DFT results

With HSE06 ΔSCF on r2SCAN+rVV10 geometries, we obtain for an F atom (bonded to Ta, and to Hf of the surface; F-Ta 2.11 Å, F-surface Hf 2.18 Å) of intact adsorbed TaF5 on amorphous HfO2 surface with OH at an areal density of 6.7 nm⁻² (coverage = 0.84/nm2) (remark: not checked against measurements; one small patch, and a learned potential made the glass) a core-level F 1s binding-energy shift (relative to F bonded to Ta in gaseous TaF5, a mean over 5 such atoms) of -3.38 eV.

Calculations on an F atom (bonded to C of the surface) of reacted F2 (split into CH3F (with CH3 from the slab, with no bond to the surface) and F (on Si)) on Si(111) slab with every first-layer Si terminated by a single CH3 (coverage = 0.87/nm2) with HSE06 ΔSCF on r2SCAN+rVV10 geometries (remark: not checked against measurements; other products may be lower) yield a core-level F 1s binding-energy shift (relative to F bonded to F in gaseous F2) of -5.61 eV.

With PBEsol ΔSCF on r2SCAN+rVV10 geometries, we obtain for an F atom (in CHF2; bonded to C; accepting an H bond from O; one of 2 alike) of reacted CF2 (turned into CHF2 (with H from the slab, on O)) on TiN(111), with a full layer of O in the places of the next N, and H on one O in three (coverage 1.08 per nm²) (remark: not checked against measurements; an idealized termination; other products may be lower; the hole is probably overscreened in this small cell) a core-level F 1s binding-energy shift (relative to F bonded to C in gaseous CF2, after adding the adsorbate-free surface's work function) of -4.10 eV.

With RPBE ΔSCF on r2SCAN+rVV10 geometries, we obtain for an F atom (bonded to C; F-C 1.34 Å; one of 2 alike) of intact adsorbed hexafluorobutadiene on (111)-oriented CoSi2 with a bare surface ending in the atomic planes Si, Co, Si (coverage = 0.91/nm2) (remark: not checked against measurements; at best metastable, as a reacted form is lower) a core-level F 1s binding-energy shift (relative to F bonded to C in gaseous C4F6, F-C 1.35 Å, after adding the adsorbate-free surface's work function) of -2.04 eV.

With PBEsol ΔSCF on r2SCAN geometries, we obtain for a nearest-neighbor Na_Ca–V_F pair in Ca1 F2 (#225) (charge 0, atom: F with 1 Na at 2.28 Å and 3 Ca at 2.30 Å, 2.3 Å from the defect) (remark: such values missed their lab check, which had only other elements) a core-level F 1s binding-energy shift (relative to the perfect crystal) of -0.37 eV.

With r2SCAN ΔSCF on r2SCAN+rVV10 geometries, we obtain for an F atom (in F3Ti; bonded to Ti; one of 3 alike) of the adsorbed product of the step O-H* + TiF4 → O-TiF3* + HF on hydroxylated anatase TiO2(001) at a terminal OH coverage of 4.7 nm⁻² (coverage = 0.78/nm2) (remark: not checked against measurements; the real surface's full reconstruction is left out; the product may have lower forms) a core-level F 1s binding-energy shift (relative to F bonded to Ti in gaseous TiF4) of -2.78 eV, an initial-state part of the F 1s shift (relative to F bonded to Ti in gaseous TiF4) of -1.22 eV and a final-state (screening) part of the F 1s shift (relative to F bonded to Ti in gaseous TiF4) of -1.56 eV.

Calculations on an F atom (in F4P; bonded to P; F-P 1.59 Å; one of 2 alike) of reacted PF5 (split into F4HOP (with OH from the slab, with no bond to the surface) and F (on Al)) on hydroxylated α-Al2O3(0001), with 15.3 bridging OH per nm² (coverage 0.73 per nm²) with r2SCAN ΔSCF on r2SCAN+rVV10 geometries (remark: not checked against measurements; other products may be lower) yield a core-level F 1s binding-energy shift (relative to F bonded to P in gaseous PF5, a mean over 5 such atoms) of -3.33 eV, an initial-state part of the F 1s shift (relative to F bonded to P in gaseous PF5, a mean over 5 such atoms) of -2.40 eV and a final-state (screening) part of the F 1s shift (relative to F bonded to P in gaseous PF5, a mean over 5 such atoms) of -0.93 eV.

With PBEsol ΔSCF on r2SCAN+rVV10 geometries, we obtain for an F atom (in C5HF4O2; bonded to C; one of 4 alike) of reacted hexafluoroacetylacetone (enol) (split into C5HF4O2 (on Ti), 2 × F (on Ti) and H (on Ti)) on bare Ti(0001) surface (coverage = 0.84/nm2) (remark: not checked against measurements; other products may be lower) a core-level F 1s binding-energy shift (relative to F bonded to C in gaseous Hhfac, a mean over 6 such atoms, after adding the adsorbate-free surface's work function) of -2.04 eV.